Simulation summary

- orthorhombic ordered Ta$_{0.25}$Nb$_{0.75}$As$_{0.5}$Sb$_{0.5}$ (Pmm2): LDA cell volume per atom 18.8 Å3/atom